1. MoTiN (space group Pmn21): PET-OMAD-S (machine-learned potential) volume 11.7 Å³ per atom
2. SrRu2ZrO6 (space group Fm-3m): SevenNet-0 (machine-learned potential) shear modulus (VRH average) 23.52 GPa, Hill Young's modulus EH 67.92 GPa, elastic constant C11 269.6 GPa, elastic constant C12 168.0 GPa, elastic constant C44 13.21 GPa